Compound; System; Method; Remark; Result
O interstitial defect in amorphous InGaZnO4, cooling rate = 270 K/ps; charge -1, with O bonded to In at 2.14 Å, In at 2.19 Å; r2SCAN; "a learned potential made the glass; a lower form of another sort isn't counted"; atoms-in-molecules (AIM) charge on that oxygen atom -0.79 e
α-cristobalite SiO2(101) with 4.9 single silanols per nm²; "band of the bend of OH bonded to Si (the 3rd highest in wavenumber of 3 such; one mode per cell) at the reacting site after the step O-H* + SiMe2(NMe2)2 → O-SiMe2(NMe2)* + HNMe2, 1.6 nm² cell"; rev-vdW-DF2; "such values missed their lab check in r2SCAN+rVV10; the product may have lower forms"; band position (harmonic approximation) 931 cm^-1